Computed values

formula	symmetry	case	theory	calculated largest energy gap near the Fermi level [eV]	calculated gap between the highest occupied and lowest unoccupied levels [eV]
Au₃CsS₂	P3̄m1, no. 164	neutral interstitial O atom (Oᵢ), 36-site supercell	HSE06	2.544	2.544